Calculated properties

Within GW (G0W0@PBEsol), MgO (at p = 4.5 GPa) is found to have a computed band gap of 7.51 eV. In the lab, MgO (Fm-3m) at ambient pressure shows a band gap of 7.7 eV (approximate).

ordered Ga$_{0.75}$Al$_{0.25}$As (space group R3m) was studied in PET-OMAD-S (machine-learned potential), where its shear modulus (Hill average) equals 37.02 GPa, its Young's modulus (Hill average) equals 93.25 GPa, its Poisson's ratio (Hill average) equals 0.259, its Vickers hardness (empirical estimate) equals 5.591 GPa, its longitudinal speed of sound in a polycrystal equals 4.829 km/s and its transverse speed of sound in a polycrystal equals 2.753 km/s.

Within DFT-PBEsol, Ni$_{3}$SnIn$_{2}$ (space group P$\bar{6}$m2) is found to have a volume of 16.8 Å³/atom.

Within DFT-PBE, ordered In$_{0.5}$Sc$_{0.5}$N (space group P3m1) (remark: without LO-TO splitting) is found to have a highest zone-center phonon frequency of 549 cm-1.